Simulation summary

CsTlMoO4 in I-4; HSE06 hybrid DFT; computed direct gap E$_{g}$^dir: 4.52 eV
CdGeP$_{2}$ chalcopyrite; HSE06 hybrid DFT; computed direct gap E$_{g}$^dir: 1.75 eV [experiment: band gap = 1.8 eV (0 K)]